crystal	symmetry	case	theory	result
La4S2TeSeH4	C2/m	-	PBEsol	heat of formation -1.54 eV per atom
orthorhombic Ga2AlPSb2	Imm2, orthorhombic	same cell size and shape as Ga2AlPAs2	r2SCAN	mean NN distance 2.393 Å; mean Sb-site bond distance (CN = 4) 2.489 Å